r2SCAN predicts that Ti$_2$Co$_7$ in Fmmm, No. 69 has a magnetization M of 1.0 μ_B/atom.
r2SCAN gives CaEu$_2$IrO$_6$ in P2$_1$/c, No. 14 a magnetization M of 1.1 μ_B/atom.
r2SCAN gives Ac$_2$CuRuO$_6$ in I4/m, No. 87 a magnetization M of 0.3 μ_B/atom.
r2SCAN gives Cs$_4$NaHg$_3$F$_{12}$ in Im$\bar{3}$m, No. 229 a magnetization M of 0.1 μ_B/atom.
r²SCAN+U gives Ag$_2$MnF$_6$ in P4$_2$/mnm, No. 136 a magnetization M of 0.3 μ_B/atom.
r2SCAN gives Cr$_4$AlSiC$_2$ in P$\bar{6}$m2, No. 187 a magnetization M of 0.0 μ_B/atom.
r2SCAN gives Li3Pa3USe8 in No. 166 a magnetization M of 0.5 μ_B/atom.
r2SCAN gives TiMoSn in I4/mmm, No. 139 a magnetization M of 0.0 μ_B/atom.
r2SCAN predicts that ZrPdGa in P6$_3$/mmc, No. 194 has a magnetization M of 0.0 μ_B/atom.
r2SCAN predicts that Hf4TaZn3 in P4/mmm has a magnetization M of 0.0 μ_B/atom.
r2SCAN predicts that Ti$_3$Zn$_7$ in C2/m, No. 12 has a magnetization M of 0.0 μ_B/atom.
r2SCAN predicts that UPdGe in Pnma, No. 62 has a magnetization M of 0.0 μ_B/atom.
r2SCAN predicts that FePt$_2$ in I4/mmm, No. 139 has a magnetization M of 1.3 μ_B/atom.
r2SCAN predicts that Rb3MnH8 in No. 186 has a magnetization M of 0.2 μ_B/atom.
r2SCAN gives La2CoCu in Amm2 a magnetization M of 0.0 μ_B/atom.
r2SCAN predicts that EuThPd$_2$ in P2$_1$/m, No. 11 has a magnetization M of 0.0 μ_B/atom.
r2SCAN gives Ni$_4$Pt in Imma, No. 74 a magnetization M of 0.7 μ_B/atom.
r²SCAN+rVV10 predicts that CuRh$_2$F$_{11}$ in Iba2, No. 45 has a magnetization M of 0.3 μ_B/atom.
r²SCAN+U predicts that Li3FeHP2O8 in P-1 has a magnetization M of 0.0 μ_B/atom.
r2SCAN predicts that CrFeRu$_2$ in Amm2, No. 38 has a magnetization M of 0.0 μ_B/atom.
r²SCAN+U+rVV10 gives K$_3$MnBr$_5$ in I4/mcm, No. 140 a magnetization M of 0.0 μ_B/atom.
r2SCAN predicts that ZnIrTeO$_6$ in P$\bar{3}$1c, No. 163 has a magnetization M of 0.0 μ_B/atom.
r2SCAN predicts that KPd(SO$_4$)$_2$ in C2/m, No. 12 has a magnetization M of 0.0 μ_B/atom.
r2SCAN predicts that Nb$_3$Co$_8$Pt in P3m1, No. 156 has a magnetization M of 1.1 μ_B/atom.
r2SCAN gives Gd$_3$Ru$_4$Ge$_{13}$ in Pm$\bar{3}$n, No. 223 a magnetization M of 0.4 μ_B/atom.
r2SCAN predicts that Nb2Fe3Ni in P63/mmc has a magnetization M of 0.0 μ_B/atom.
r2SCAN predicts that EuSeO$_3$ in Pnma, No. 62 has a magnetization M of 1.4 μ_B/atom.
r²SCAN+U+rVV10 gives K$_2$MnInBr$_6$ in P$\bar{1}$, No. 2 a magnetization M of 0.0 μ_B/atom.
r2SCAN gives Ni$_3$FeS$_4$ in P$\bar{4}$3m, No. 215 a magnetization M of 0.0 μ_B/atom.
r2SCAN predicts that Y$_2$Fe$_3$Rh$_2$B$_4$ in Fmmm, No. 69 has a magnetization M of 0.0 μ_B/atom.
r2SCAN predicts that Ti13In3 in Amm2 has a magnetization M of 0.1 μ_B/atom.
r2SCAN predicts that CrNi$_7$ in P$\bar{6}$m2, No. 187 has a magnetization M of 1.0 μ_B/atom.